B20 FeGe in P213, (201) surface | r2SCAN | surface energy γ: 1.1 J m-2
Ti3Sb (titanium antimonide) in I4/mcm | r2SCAN (remark: the magnetic order is undecided) | maximum local magnetic moment: 0.28 Bohr magnetons | saturation magnetic polarisation J_s: 0.00 T | unsigned degree of spin polarisation at E_F: 0.00 % | FM stabilisation energy against the most favourable competing order: -1 meV per magnetic atom